Simulation summary

Zn6Cd2SeSTe6 (space group Cm, monoclinic) by GW (G0W0@HSE06) -> calculated smallest direct gap 2.048 eV